DFT results

Zn7MgSe8 in F-43m, No. 216, interstitial Mo (Mo_{i}), an ordered alloy | DD-RSH-CAM | distance from the Mo atom to its nearest neighbour, Se (charge +3) 2.69 Å | distance from the Mo atom to its nearest neighbour, Zn (charge +2) 2.65 Å | distance from the Mo atom to its nearest neighbour, Zn (charge +1) 2.63 Å | distance from the Mo atom to its nearest neighbour, Zn (charge 0) 2.59 Å